{"compound": "LiMgIn2", "space_group": "P4/mmm", "method": "r2SCAN", "width of the spectral range with hyperbolic behavior [eV]": 0.00, "chroma": 8, "CIE L*": 85, "CIELAB a*": 7, "CIELAB yellow-blue coordinate b*": -4, "lowest plasma energy ħω_p over all polarisations [eV]": 7.20}
{"compound": "ZrCuSb", "space_group": "#194", "method": "r2SCAN", "width of the spectral range with hyperbolic behavior [eV]": 0.00, "chroma": 2, "CIE L*": 77, "CIELAB a*": -1, "CIELAB yellow-blue coordinate b*": 2, "lowest plasma energy ħω_p over all polarisations [eV]": 2.52}